Within DFT (r2SCAN), the dilute limit of Sr doping in tetragonal intermetallic Fe3Ir4 (I4/mmm) is found to have a heat of solution of Sr of 2.20 eV, a heat of solution of Sr at saturation of 3.29 eV and a change of volume by one atom of Sr of 13.4 Å³.
The dilute limit of Sr doping in monoclinic Hf6CN5 (C2/m) was studied in DFT (r2SCAN), where its heat of solution of Sr equals 0.67 eV, its heat of solution of Sr at saturation equals 1.58 eV and its change of volume by one atom of Sr equals 8.7 Å³.
The dilute limit of Sr doping in orthorhombic intermetallic TaNb2W2 (Cmcm) was studied in DFT (r2SCAN), where its heat of solution of Sr equals 4.93 eV, its heat of solution of Sr at saturation equals 4.93 eV and its change of volume by one atom of Sr equals 10.5 Å³.
Within DFT (r2SCAN), the dilute limit of Sr doping in trigonal Hf3C2N (P-3m1) is found to have a heat of solution of Sr of 1.98 eV, a heat of solution of Sr at saturation of 2.64 eV and a change of volume by one atom of Sr of 9.9 Å³.